Simulation summary

Formula	Case	Method	Remark	Ionization potential [eV]
PbFI	two-dimensional crystal, uniaxial strain of -1% in the sheet plane, transverse to the shortest primitive vector	PBEsol	-	6.47
GaB3N2P2	two-dimensional crystal, in-plane uniaxial ε = +2%, ⊥ shortest lattice translation, other dimensions kept constant	WC	doubtful	5.20
SnMgSSe	two-dimensional crystal, under an in-plane biaxial strain of +0.75%	WC	doubtful	5.76
WSSe	two-dimensional crystal	r²SCAN+rVV10	doubtful	6.01
BiOI	two-dimensional crystal, under an in-plane biaxial strain of +1.5%	LDA	-	6.55
CdBr2	two-dimensional crystal, in the unit cell of CdCl2	r2SCAN	-	7.37
ordered W0.5Mo0.5S1.5Te0.5	two-dimensional crystal, under an in-plane biaxial strain of +1.6%	optB88-vdW	doubtful	5.96
ordered GaTe0.25Se0.25S0.5	two-dimensional crystal, uniaxial ε = +1.5% along the shortest lattice translation	PBEsol	doubtful	5.75
WS2	two-dimensional crystal, under an in-plane biaxial strain of +1%	HSE06	-	6.22
ordered GeSe0.5Te0.5	two-dimensional crystal, uniaxial ε = -1.5% along the shortest lattice translation	LDA	doubtful	4.17
Sb2S3	sheet, +0.8% uniaxial strain along a shortest lattice vector	HSE06@PBE	-	5.89
HfS2	sheet	r2SCAN	-	6.73
Ge2Bi2Se5	two-dimensional crystal, under an in-plane biaxial strain of +0.5%	mTASK	-	5.50
InSe	two-dimensional crystal, uniaxial ε = +1.6% along the shortest lattice translation	vdW-DF-C09	-	5.84
CdCl2	two-dimensional crystal	PBEsol	-	7.90
Tl2O	two-dimensional crystal	PBEsol	-	4.86